Simulation summary

SrCa2Cu6 (space group P6/mmm) by DFT-r2SCAN => formation energy -0.05 eV/atom
RaW(PO4)2 (space group C2/m) by r²SCAN+U => formation energy -2.67 eV/atom